| compound | case | theory | remark | result |
|---|---|---|---|---|
| Mo(CO)6 adsorbed on Si-terminated tetragonal MoSi2(112) precovered with 15.7 Si per nm² | 1.65 nm² cell | optB88-vdW//rev-vdW-DF2 | the same calculation in rev-vdW-DF2 missed its lab check on clean surfaces; the surface itself rearranges; the layer rearranges into a lower form than its reference; the search may have missed a lower arrangement of the layer; the layer is metastable | Ead (negative = bound) -1.51 eV |
| MoCl4 adsorbed on Mo(110) precovered with 5.3 Cl per nm² | 1.12 nm² cell | optB88-vdW//rev-vdW-DF2 | the same calculation in rev-vdW-DF2 missed its lab check on clean surfaces; the layer rearranges into a higher form than its reference, and a lower one may exist; it may split as it lands | Ead (negative = bound) -4.16 eV |
| SiMe4 adsorbed on amorphous SiO2 with 4.1 Si-CH3 per nm² | molecular adsorption, coverage 0.69 nm⁻² | RPBE-D3//r2SCAN+rVV10 | not checked against measurements; one small patch, and a learned potential made the glass | energy of adsorption, negative when adsorption is favorable -0.44 eV |
| MoO2Cl2 adsorbed on fluorinated monoclinic HfO2(001), with 7.6 bridging F per nm² | coverage 0.95 per nm², intact | RPA@PBEsol//r2SCAN+rVV10 | not checked against measurements; partly dissociated, with a bond stretched by over 18%; one of several forms of this termination; the surface is metastable, as it has a lower form | energy of adsorption, negative when adsorption is favorable -1.94 eV |